Compound, Method, Density of electronic states g(E) within roughly 0.2 eV on either side of the Fermi level [states/eV per atom]
hexagonal close-packed Re, rVV10, 0.805